Formula, Case, Theory, Remark, Result
MoI₄* on Si-terminated tetragonal MoSi₂(112) with Mo* preadsorbed at 19.4 nm⁻², A = 1.24 nm², rev-vdW-DF2, the surface itself rearranges; the layer rearranges into a lower form than its reference; an adsorbed state may be short-lived; it may split as it lands, shortest adsorbate-surface Mo-Mo bond length 2.36 Å; nearest-neighbour I_ads–Mo_surf distance 2.78 Å; d_max(Mo-I) within the adsorbate 3.07 Å
MoF6 adsorbed on Mo(321) precovered with 7.2 CO per nm², 1.11 nm² cell, rev-vdW-DF2, "the layer rearranges into a higher form than its reference, and a lower one may exist; an adsorbed state may be short-lived", shortest adsorbate-surface Mo-Mo bond length 3.43 Å; nearest-neighbour F_ads–Mo_surf distance 2.11 Å; d_max(Mo-F) within the adsorbate 2.18 Å